First-principles data

beta-Si3N4 (P63/m), P on Si's site next to interstitial O, net spin 0 μB at charge +1 and 1 μB at charge 0, in a metastable form at charge +1
functional: HISS
remark: it has rearranged away from the named sites; a lower electronic state was found; the pair isn't bound at some charges; such values missed their lab check
lattice relaxation energy in charge state +1, starting from the relaxed structure of charge state 0: 2.01 eV
lattice relaxation energy in charge state 0, starting from the relaxed structure of charge state +1: 4.48 eV

monoclinic ZrO2, point defect Cd_{Zr}, total magnetization (μB): 1 for q = +1, 0 for q = 0
functional: DD-r²SCAN
remark: the same atoms are lower as another defect; such values missed their lab check
lattice relaxation energy in charge state +1, starting from the relaxed structure of charge state 0: 1.11 eV
SHR in charge state +1, from the geometry of charge state 0: 28
effective mode energy in charge state +1, one-dimensional +1/0 configuration coordinate: 34 meV
lattice relaxation energy in charge state 0, starting from the relaxed structure of charge state +1: 1.36 eV
SHR in charge state 0, from the geometry of charge state +1: 32
effective mode energy in charge state 0, one-dimensional +1/0 configuration coordinate: 38 meV